At the r2SCAN+rVV10//rev-vdW-DF2 level, H(ads) on Ru(10-15) predosed with H to 8.9 atoms per nm² (supercell area of 1.69 nm²) (remark: the same calculation in rev-vdW-DF2 missed its lab check on clean surfaces; the clean surface's cell may differ in width) shows a weakening of adsorption relative to the clean surface (positive if weaker) of 0.19 eV.

According to rev-vdW-DF2, SiH4 adsorbed on Ni/Si-terminated NiSi(111) precovered with 1.9 Me-amd per nm² (1.54 nm² cell, Me-amd: N,N'-dimethylacetamidinate) (remark: this method missed its lab check on clean surfaces; an adsorbed state may be short-lived; the search may have missed a lower arrangement of the layer; the clean surface's cell may differ in width) has a weakening of adsorption relative to the clean surface (positive if weaker) of -0.01 eV.

At the r2SCAN+rVV10//rev-vdW-DF2 level, MoO2(acac)2 adsorbed on Mo(321) precovered with 5.4 CH3 per nm² (1.67 nm² cell, acac: acetylacetonate) (remark: the same calculation in rev-vdW-DF2 missed its lab check on clean surfaces; the layer rearranges into a higher form than its reference, and a lower one may exist; an adsorbed state may be short-lived; the search may have missed a lower arrangement of the layer; it binds differently on the clean surface) shows a weakening of adsorption relative to the clean surface (positive if weaker) of 2.52 eV.

At the rev-vdW-DF2 level, HCOOH adsorbed on a (111) iridium surface already carrying 1.9 ethylcyclopentadienyl ligands per square nanometer (supercell area of 1.61 nm²) (remark: this method missed its lab check on clean surfaces; the clean surface's cell may differ in width; it binds differently on the clean surface) shows a weakening of adsorption relative to the clean surface (positive if weaker) of 0.13 eV.